First-principles data

[r2SCAN ΔSCF on r2SCAN+rVV10 geometries] clean monoclinic HfO₂(001) surface, surface Hf atom (bonded to 4 O, and to 2 Cl of the adsorbate; 0.8 Å below the adsorbate-free surface's top heavy atom) beside reacted TaCl5 (split into Cl4Ta (on Hf and O) and Cl (on Hf)), coverage 0.95 per nm² (remark: its lab check passed, but had no case like this; the surface is metastable, as it has a lower form; its calibration, in a metal, may not carry over; other products may be lower; less sure for a transition metal in a compound): BE(Hf 4f7/2) relative to E_vac of the surface prior to adsorption (single-line experimental calibration) = 22.36 eV
[HISS] As on Si's site near the interface of pseudomorphic Si0.75Ge0.25 on Si(001), 2.1 Å into the Si0.75Ge0.25 from interface 1, at a site bonded to 4 Si, Fermi level at the VBM of Si0.75Ge0.25, against grey As and Si (remark: one site in one model; not checked against measurements): formation energy of the +1 charge state = -0.47 eV